Calculated properties

At the r2SCAN+rVV10 level, NaLi<sub>3</sub>Be<sub>2</sub>Te<sub>2</sub>S<sub>2</sub> [Cm, #8] (remark: doubtful) shows a harmonic mean of the directional hole effective masses of 0.582 m₀.
According to PET-MAD-S 1.6 (machine-learned potential), Cs<sub>2</sub>ThAu<sub>2</sub>Se<sub>4</sub> (cesium thorium gold selenide) [C2/m, #12] (remark: without LO-TO splitting) has a highest-frequency Γ mode without LO–TO splitting of 205 cm^-1.
According to rVV10, Pt3Se4S2 [C2/m] has a bulk elastic modulus of 52 GPa.
According to r2SCAN, Hg3ZnTe4 [R3m] (remark: without LO-TO splitting) has a highest-frequency Γ mode without LO–TO splitting of 176 cm^-1.
At the r2SCAN+SOC level, InB<sub>3</sub>As<sub>4</sub> [R3m, #160] (under 10 GPa pressure) shows a V/N of 15.2 Å^3/atom.
According to PET-OMAD-S (machine-learned potential), NaSnH (sodium tin hydride) [Ama2, #40] has a G<sub>VRH</sub> of 9.98 GPa, a VRH Young's modulus of 25.73 GPa, a polycrystalline Poisson's ratio ν (Hill average) of 0.289, a v<sub>L</sub> (polycrystal) of 2.990 km/s, a transverse acoustic velocity v<sub>T</sub> in polycrystalline form of 1.630 km/s and a Debye temperature from elastic constants of 196.1 K.
At the r2SCAN+D3(BJ) level, BaAu<sub>2</sub>BAs [I4mm, #107] shows a density of states N(E) averaged over approximately E<sub>F</sub> ± 0.2 eV of 0.281 states/eV per atom.
According to PET-OMat-S (machine-learned potential), Pt3Rh [Pm-3m] has a heat of formation of -0.01 eV per atom.
At the SCAN level, intermetallic Sc<sub>3</sub>PtGa<sub>2</sub>Al<sub>3</sub> [P-62m, #189] shows a density of states N(E) averaged over approximately E<sub>F</sub> ± 0.2 eV of 0.251 states/eV per atom.
According to r2SCAN-L, MnP-type WP [Pnma, #62] has a density of states N(E) averaged over approximately E<sub>F</sub> ± 0.2 eV of 0.426 states/eV per atom.
According to r2SCAN, intermetallic MoRh [P2/m, #10] (in the unit cell of NbRh) (remark: without LO-TO splitting) has a highest-frequency Γ mode without LO–TO splitting of 192 cm^-1.
According to r2SCAN, LiHfIrSi (lithium hafnium iridium silicide) [F-43m, #216] has a V/N of 14.5 Å^3/atom.
According to r2SCAN+SOC, MgTl<sub>2</sub>Cl<sub>4</sub> (magnesium thallium chloride) [C2/m, #12] has a harmonic mean of the directional hole effective masses of 1.061 m₀.
At the r2SCAN+D3(BJ) level, beta-BeO shows a lowest zone-centre optic mode frequency (negative when imaginary) of 185.8 cm^-1, a relative permittivity ε<sub>r</sub> (electronic contribution, averaged over directions) of 2.877, a static refractive index n(0) averaged over directions of 1.696 and a birefringence Δn (n<sub>e</sub> − n<sub>o</sub>) of -0.014. Experiment gives BeO (bromellite, P63mc) a size of the birefringence of 0.015 (at 589 nm). Experiment gives BeO (hexagonal, P63mc) a refractive index of 1.72 (at 589 nm). Experiment gives BeO (wurtzite, P63mc) an electronic permittivity of 3.
At the revTPSS level, B5Bi2As2Sb [R3m] (remark: doubtful: the gap is so narrow that the bands may be inverted) shows a m<sub>e</sub>* of 0.30 m₀.
At the r2SCAN level, RbC (rubidium carbide) [Immm, #71] shows a heat of formation of 0.12 eV per atom.